DFT results

At the r2SCAN meta-GGA level, RuTeSe (P213) shows a bulk modulus of 131 GPa.
According to r2SCAN meta-GGA, SnCdMg14 (P-6m2) has a share of the equilibrium shape on {0001} of 25.9 %.
At the r²SCAN+rVV10 level, CsDy5S8 (C2/m) shows a density of 5.33 g/cm³ and an energy above competing phases of 19 meV/atom.
According to r²SCAN+U, Ni5ZrO10B2 (Pnma) (elements: metals) has an energy of the cheapest swap of two unlike atoms of 0.68 eV.
According to r²SCAN+rVV10, CdMg2S3 (Fdd2) has a density of 3.07 g/cm³, an energy above competing phases of 37 meV/atom and a cohesive energy of 3.72 eV/atom.
At the r²SCAN+rVV10 level, Ti7MoS24 (Cm) shows a volume of 18.5 Å³/atom.
According to HSE06 hybrid DFT, HgLu2O4 (Fd-3m) has a theoretical band gap of 2.50 eV.
According to r2SCAN meta-GGA, In5PdCa (P4/mmm) has a volume of 23.8 Å³/atom.
According to r2SCAN meta-GGA, Sn4RuMn (I422) (remark: the magnetic order is undecided) has a largest atomic moment of 3.50 μB, a magnetisation of 0.33 T, a size of the spin polarisation at Fermi level of 27 % and a lead of parallel spins over the best other order of -2 meV per magnetic atom.
According to the study of adsorption in HSE06 (starting from r²SCAN+rVV10's structures), a (112) slab of ordered Cd0.5Zn0.5Se (P-4m2) has an adsorption energy of CO by HSE06 of -0.18 eV.
According to r2SCAN meta-GGA, Co3Mo2Si (P63/mmc) (remark: the magnetic order is undecided) has a net moment of 0.11 μB/atom.
Experiment gives Pd5Te (phase not stated) a band gap of 0 eV (a metal, no gap). According to r2SCAN meta-GGA, Pd5Te (C2/m) has a theoretical band gap of 0.00 eV.
According to r2SCAN meta-GGA, ordered Mg0.2Zn0.8S (Cmc21) has a net moment of 0.00 μB/atom.
According to r²SCAN+rVV10, Mn2BaO4 (P21/c) has a bulk modulus of 98 GPa.
At the HSE06 hybrid DFT level, Ho2HgO4 (C2/m) (remark: 4f levels left out) shows a theoretical band gap of 3.66 eV.
According to HSE06 without dispersion (on r²SCAN+rVV10's structures), SiSe2 (P21/c) (scheme: MBD, parts: layers) has an exfoliation energy in HSE06 without a dispersion term of -1.6 meV/Å².